Computed values

## an SnS-type monolayer of GeSe, at +1% biaxial strain, in a form that is relaxed from a start with the two planes slid opposite ways, and the metals close together between the chalcogens, on the polar form's lattice
PBEsol results
remark: not checked against measurements; the gap closes, so it's sensitive to the k-mesh
energy relative to the polar form: 118.86 meV per 4-atom cell

## SnS-type SnSiSeTe monolayer with Si and Te on top and Sn and Se on the bottom, in a form that is relaxed from a start with the two planes slid opposite ways, and the metals close together between the chalcogens, on the polar form's lattice
r2SCAN+rVV10 results
remark: not checked against measurements; the gap closes away from the polar form, so it's sensitive to the k-mesh
energy relative to the polar form: -225.75 meV per 4-atom cell

## an SnS-type monolayer of SiGeSeTe (Si and Te above, Ge and Se below), in a form with the polar displacement along the diagonal, on its own relaxed lattice
r2SCAN+rVV10 results
remark: not checked against measurements; the gap closes away from the polar form, so it's sensitive to the k-mesh
energy relative to the polar form: 47.43 meV per 4-atom cell

## an SnS-type monolayer of Pb2STe (Pb and S above, Pb and Te below), in a form with no polar shift, on its own relaxed lattice
PBEsol results
remark: not checked against measurements
energy relative to the polar form: 31.45 meV per 4-atom cell

## SnS-type monolayer of PbSnSe2 (Sn and Se above, Pb and Se below), with the ferroelectric distortion removed, ferroelectric-phase lattice kept
PBEsol results
remark: not checked against measurements
energy relative to the polar form: 0.19 meV per 4-atom cell

## an SnS-type monolayer of SnTe, at +2% strain along the zigzag axis with the other axis held, in a form with no polar shift, on the polar form's lattice
r2SCAN results
remark: not checked against measurements
energy relative to the polar form: 47.43 meV per 4-atom cell

## SnS-type PbGeSSe monolayer with Ge and S on top and Pb and Se on the bottom, with the ferroelectric distortion removed, ferroelectric-phase lattice kept
PBEsol results
remark: not checked against measurements
energy relative to the polar form: 271.72 meV per 4-atom cell